Formula, Space group, Case, Functional, Calculated energy gap [eV]
HfRhAl, Pnma, "(001) surface, 11.2 Å film", r²SCAN+SOC, 0.0
ordered Hf₀.₄Zr₀.₆Se₂, C2/m, "sheet, 2-layer", N12-SX, 1.2
Zr4Sn4Fe2CoNi, P4, -, r2SCAN, 0.0
VNbO₅, P2₁/m, "(010) surface, 9.2 Å thick film", HSE06, 3.1